- Ti2MnPt2CuMg2 (P-4m2): DFT (PBEsol) N(E) within ~0.2 eV of EF 0.437 states/eV per atom, modulus of rigidity (Hill average) 72.11 GPa, polycrystalline Young's modulus (Hill) 187.5 GPa, C11 265.6 GPa, C12 84.49 GPa, C13 124.4 GPa
- Te3As4 (R-3m), -1.2% biaxial strain in the (0001) plane: r2SCAN+D4 (remark: doubtful: the average over energy may be far from the value at the Fermi level itself, and can even change the other way) N(E) within ~0.2 eV of EF 0.135 states/eV per atom
- IrCoCu2Al6 (P3m1), +4.5% shear strain between [0001] and [1-100]: r2SCAN meta-GGA N(E) within ~0.2 eV of EF 0.233 states/eV per atom, E_strained − E_unstrained 8.188 meV per atom, σ_shear 3.922 GPa
- titanium diselenide, sheet: r2SCAN meta-GGA N(E) within ~0.2 eV of EF 0.263 states/eV per atom
- Fe5Ir (Amm2): r2SCAN meta-GGA N(E) within ~0.2 eV of EF 1.153 states/eV per atom, spin polarisation near the Fermi level -45.15 %
- PdNiPtSi2 (Pmc21), +1.2% biaxial strain in the (100) plane: HSE12s+SOC N(E) within ~0.2 eV of EF 0.123 states/eV per atom
- TiVS3Se (Pm): r2SCAN+rVV10 N(E) within ~0.2 eV of EF 0.327 states/eV per atom, spin polarisation near the Fermi level 76.11 %, modulus of rigidity (Hill average) 26.89 GPa, polycrystalline Young's modulus (Hill) 65.79 GPa, max. atomic spin moment ms 1.189 Bohr magnetons, ν_VRH 0.223
- Zr2Ti4GeAs2 (Amm2), at 1.5 GPa: WC N(E) within ~0.2 eV of EF 0.540 states/eV per atom